Calculated properties

| crystal | system | method | remark | result |
|---|---|---|---|---|
| amorphous oxide of In and Zn in the atomic ratio 1:3 | metal with a share of the trapped electrons at interstitial H (charge -1; with two electrons trapped on metals) | LAK ΔSCF on r2SCAN geometries | not checked against measurements; a learned potential made the glass; most sites may ionize in a larger cell; most sites include a lasting rearrangement of the glass; most sites are probably less stable than at charge +1 | dispersion (1 s.d.) of indium 3d core-level shifts among the 25 such sites occupied by indium 0.20 eV |
| amorphous oxide with a metal composition of In:Ga:Zn = 2:3:1 | metal with a share of the trapped electrons at interstitial H (charge -1; with two electrons trapped on metals) | HSE06 ΔSCF on r2SCAN geometries | not checked against measurements; a learned potential made the glass; some sites may ionize in a larger cell; some sites aren't minima in HSE06; some sites include a lasting rearrangement of the glass; most sites are probably less stable than at charge +1 | dispersion (1 s.d.) of indium 3d core-level shifts among the 33 such sites occupied by indium 0.37 eV |
| amorphous In-Ga oxide (In:Ga = 1:5) | metal with a share of the trapped electrons at an O vacancy holding one H (charge -1; with two electrons trapped on metals) | LAK ΔSCF on r2SCAN geometries | not checked against measurements; a learned potential made the glass; some sites may ionize in a larger cell; some sites include a lasting rearrangement of the glass; most sites are probably less stable than at charge +1 | dispersion (1 s.d.) of indium 3d core-level shifts among the 13 such sites occupied by indium 0.31 eV |
| amorphous In-Ga-Zn oxide (In:Ga:Zn = 2:1:3) | metal with a share of the trapped electrons at interstitial H (charge -1; with two electrons trapped on metals) | HSE06 ΔSCF on r2SCAN geometries | not checked against measurements; a learned potential made the glass; some sites may ionize in a larger cell; some sites aren't minima in HSE06; most sites include a lasting rearrangement of the glass; most sites are probably less stable than at charge +1 | dispersion (1 s.d.) of indium 3d core-level shifts among the 29 such sites occupied by indium 0.37 eV |
| amorphous oxide of In and Zn in the atomic ratio 1:2 | metal atom (of those within 4 Å) whose 1s level changes most at interstitial H (charge +1) | HSE06 ΔSCF on r2SCAN geometries | not checked against measurements; a learned potential made the glass; some sites include a lasting rearrangement of the glass | dispersion (1 s.d.) of indium 3d core-level shifts among the 6 such sites occupied by indium 0.18 eV |
| amorphous In-Zn oxide (In:Zn = 2:1) | metal atom (of those within 4 Å) whose 1s level changes most at interstitial H (charge +1) | HSE06 ΔSCF on r2SCAN geometries | not checked against measurements; a learned potential made the glass; some sites include a lasting rearrangement of the glass | dispersion (1 s.d.) of indium 3d core-level shifts among the 18 such sites occupied by indium 0.22 eV |